hexagonal Ga4YbMg (P-6m2, no. 187), Ca_Yb center, substituted fraction x = 1/6
functional: PBEsol
substitution energy E_sub: 0.3 eV

orthorhombic MnZr2Hf3(100) (Cmmm, no. 65), 7.3 Å thick
functional: rev-vdW-DF2
remark: doubtful: it includes the strain energy of another functional's geometry
E_surf: 1.9 J/m2

Ruddlesden-Popper Ba2ZrO4 (I4/mmm), H substituting for O (next to 2 Zr), 1 in 20
functional: r2SCAN+D3(BJ)-ATM
substitution energy E_sub: 6.0 eV

rhombohedral Al6Ge5 (R-3c, no. 167), Sb_Ge center (6-fold site), substituted fraction x = 1/30
functional: r2SCAN+SOC
computed max. energy gap near EF: 0.603 eV
computed HOMO-LUMO gap: 0.000 eV